Co(iPr-amd)2/SiH3Cl thermal ALD of CoSi2 on Co/Si-terminated CoSi2(110) (doses: 10 Pa for 2 s then 100 Pa for 10 s, with 5 s purges, iPr-amd: N,N'-diisopropylacetamidinate) was studied in a mean-field microkinetic model on r2SCAN+rVV10//rev-vdW-DF2 (worse than guessing on published processes) (remark: this model missed its lab check; the precursor already loosens a ligand as it lands; the model has no sink for the precursor's carbon, so any that stays limits growth; the precursor may be bound too weakly, as this method favours another spin; saturation is unsure, as dense layers rebuild the surface; no growth of CoSi2, with solid C favoured; that may be false, as this functional puts deposition too far uphill), where its net Co atom uptake per ALD cycle at 100 °C equals 0.00 atoms/nm², its net Si atom uptake per ALD cycle at 100 °C equals 0.00 atoms/nm², its net Co atom uptake per ALD cycle at 200 °C equals 0.00 atoms/nm² and its net Si atom uptake per ALD cycle at 200 °C equals 0.00 atoms/nm².
Ag on Ti's site in rutile TiO2 (P42/mnm) (charge -2, spin 1/2, about C2h symmetry, nucleus: O with 2 Ti at 1.87 to 1.92 Å and 1 Ag at 2.10 Å, 2.1 Å from the atom with the most spin, mean of 2 alike) was studied in r2SCAN on HSE06 geometries, where its quadrupolar coupling constant χ of oxygen-17 equals -3.77 MHz and its Voronoi spin population of the atom equals 0.142 electrons.